{"formula": "TiNiCo6", "sg": "Fm-3m, cubic", "xc": "SCAN", "remark": "doubtful: it includes the strain energy of another functional's geometry", "ΔH_mix relative to TiCo3 (Pm-3m) and NiCo3 (Pm-3m) [meV/atom]": 51.44}